DFT results

Crystal	System	Method	Remark	Result
InGaZnO4 (amorphous, quench rate = 3 K/ps)	Ga atom (neighbours O at 1.87, 1.89 and 1.91 Å; H at 1.56 Å; nearest metal In at 2.91 Å; 1.53 Å from the defect) at an O vacancy holding one H (charge +1; as H on metal; the missing O was bonded to 1 Ga and 2 Zn; nearest metals Ga at 1.5 Å, Zn at 2.0 Å, Zn at 2.6 Å, Ga at 2.9 Å and Ga at 2.9 Å)	HSE06 ΔSCF on r²SCAN geometries	not checked against measurements; a learned potential made the glass; includes a lasting rearrangement of the glass; without the cell's charged background, about 0.2 eV higher per unit of positive charge	Ga 2p chemical shift in binding energy, referenced to the average of all Ga sites in the defect-free film 0.05 eV
gaseous GaEt2⁻	singlet, anion of: diethylgallium	ωB97X-D3(BJ)	-	distance between the central Ga atom and a coordinating C atom 2.088 Å; θ(C–Ga–C) 95 degrees